Simulation summary

DFT-PBEsol run on Zr4Cu4AlGa3 [P-43m, cubic] finished: bulk modulus = 123 GPa
hybrid DFT (HSE06) run on K2Pt (110) [Fm-3m, cubic], 10.6 Å slab finished: surface formation energy = 0.24 J/m^2